Q: What does r2SCAN give for Rb3SbAs6 (space group R3m)?
A: The formation enthalpy is -0.38 eV per atom.

Q: What does r2SCAN give for LuHfNbO6 (space group P21)?
A: The formation enthalpy is -3.47 eV per atom.

Task: estimate the r2SCAN result for BCoNi2O5 (space group P2/m, No. 10).
Answer: formation enthalpy -1.63 eV per atom

Task: estimate the PBE result for half-Heusler BiLiMg.
Answer: formation enthalpy -0.28 eV per atom

Q: What does r2SCAN+rVV10 give for Cs2TiBr6 (space group Fm-3m)?
A: The formation enthalpy is -1.77 eV per atom.
Measurements on Cs2TiBr6 (Fm-3m) find a formation enthalpy of -1.788 eV/atom.

Q: What does r2SCAN give for Ba2InO6Pa (space group Fm-3m, No. 225)?
A: The formation enthalpy is -3.14 eV per atom.

Task: estimate the r2SCAN+rVV10 result for InLiSe6Si2 (space group Fdd2, No. 43).
Answer: formation enthalpy -0.66 eV per atom

Task: estimate the PBE result for LaNiP (space group I41md, No. 109).
Answer: formation enthalpy -1.19 eV per atom

Q: What does r2SCAN give for B2CV2 (space group R-3m, No. 166)?
A: The formation enthalpy is -0.63 eV per atom.

Task: estimate the r2SCAN result for Fe7NRh (space group P42/mmc, No. 131).
Answer: formation enthalpy -0.09 eV per atom

Q: What does r2SCANh give for BaCaP2Sr (space group Cmc21, No. 36)?
A: The formation enthalpy is -1.32 eV per atom.

Task: estimate the r2SCAN result for SrCo2Ga2 (space group I4/mmm).
Answer: formation enthalpy -0.16 eV per atom